DFT results

Compound	Symmetry	System	Method	Remark	⁹¹Zr isotropic hyperfine coupling constant [MHz]
baddeleyite (ZrO2)	-	O-site S, charge +3, spin 1/2, on the O site with 3 Zr at a mean 2.09 Å, about C1 symmetry, nucleus: Zr with 7 O at 2.02 to 2.38 Å, 3.46 Å from the atom with the most spin	HSE06	this charge is never the stable one; the isotropic part is numerically unsure by about 3 MHz; the isotropic part lacks core polarization	-5.85
ZrHfO4	Pc	interstitial H neighboring Hf-site Si, polar orthorhombic phase, Hf and Zr in alternate (001) planes, charge 0, spin 1/2, about C1 symmetry, nucleus: Zr with 7 O at 2.09 to 2.31 Å, 3.3 Å from the atom with the most spin	HSE06	this charge is never the stable one; the isotropic part is numerically unsure by about 3 MHz; the isotropic part lacks core polarization	-5.10